First-principles data

r2SCAN meta-GGA gives Na₈Se₃S (space group Pm3̄m) (remark: doubtful: it includes the strain energy of another functional's geometry) a mixing energy relative to Na₂S and Na₂Se in the Fm3̄m structure of 3 meV/atom.